First-principles data

Ge atom dissolved interstitially in amorphous Zr2Al2O7, charge 0, mean over cells' lowest sites by r²SCAN (remark: not checked against measurements; a learned potential made the glass) => solution energy referenced to bulk Ge 3.12 eV, solution energy (atomic Ge reference) -0.75 eV
reaction Co(tmeda)Cl2* → Co(CH3N(CH2)CH2CH2N(CH3)CH3)Cl2* + H* on Co/Si-terminated CoSi(100) precovered with 5.1 CH3 per nm², 1.56 nm² cell, tmeda: tetramethylethylenediamine by r²SCAN+rVV10//rev-vdW-DF2 (remark: the same calculation in rev-vdW-DF2 missed its lab check on clean surfaces' barriers; the energy of spin polarization is rev-vdW-DF2's; the barrier may be too low, as DFT didn't follow the whole path; the slab's lower magnetic state isn't used; may be off by tenths of an eV, from the treatment of spin) => barrier height from the adsorbed reactant to the transition state 1.78 eV
4H-SiC (space group P63mc), Ga on Si's site next to Mg on Si's site, 4H polytype, charge 0, spin 3/2, on the hexagonal site of Si and the quasi-cubic site of Si, about Cs symmetry, nucleus: Mg with 4 C at 2.08 to 2.17 Å, part of the defect, 2.08 Å from the atom with the most spin by HSE06 (remark: the isotropic part lacks core polarization) => ²⁵Mg isotropic hyperfine coupling constant 9.36 MHz, axial component b of the ²⁵Mg hyperfine tensor (A_∥ = A_iso + 2b) 0.51 MHz
a Si dangling bond (backed by two N and one O) near the interface of Si4O5N2 on Si(001), 1.9 Å into the amorphous Si4O5N2 from interface 1, total charge 0, reaction: Si• + HF → Si-F + H by HSE06 (remark: one path at one site in one model; the bonds that change differ from those named; may include a change elsewhere in the stack; not checked against measurements) => energy of the separated products relative to the separated reactants -0.73 eV